antipolar orthorhombic (Pbca) Hf0.25Zr0.75O2 with La on 12.5% of the cation sites and compensating vacancies on 3.12% of the O sites, stress-free, one quasi-random Zr21Hf7La4O62 cell by r2SCAN+rVV10 => V per cation 34.84 Å³
wurtzite GaN with 4.17% Be and 4.17% Zr on the cation sublattice, stress-free, one quasi-random Ga44Be2Zr2N48 cell, lowest unconstrained path found for polarization reversal in 48 formula units by r2SCAN+rVV10 => transition-state volume per cation 23.17 Å³, transition-state c/a ratio 1.637, calculated VBM–CBM gap (at the transition state) 2.27 eV
polar o-phase Hf0.5Zr0.5O2 (Pca21, No. 29) with anion-site fractions of 1.56% N and 1.56% F, stress-free, one quasi-random Hf16Zr16O62NF cell, uniform polarization reversal with the polar and spacer layers swapping roles by r2SCAN+rVV10 (remark: another path to the same state is lower) => transition-state volume per cation 35.71 Å³, calculated VBM–CBM gap (at the transition state) 4.51 eV
HfO2 (polar orthorhombic Pca2₁) doped with Sr on 6.25% of the cation sublattice and charge-balanced by vacancies on 3.12% of O sites, clamped to the polar phase's (001) plane at 0% biaxial strain, in its own lowest orientation, one quasi-random Hf30Sr2O62 cell by r2SCAN+rVV10 => V per cation 33.62 Å³, average in-plane stress (positive = tensile, negative = compressive) 0.0 GPa